DFT results

HLE17 run on ordered PtSe0.5S0.5 in Fmmm (remark: doubtful: the gap is so narrow that the bands may be crossed or inverted) finished: calculated band gap = 0.1 eV